First-principles data

- KBa3AgHgSb2 (space group #25): DFT (r2SCAN) (remark: without spin-orbit coupling) calculated E_gap 0.31 eV
- LaAl2N3 (space group #36): DD-r²SCANH with spin-orbit coupling calculated E_gap 3.25 eV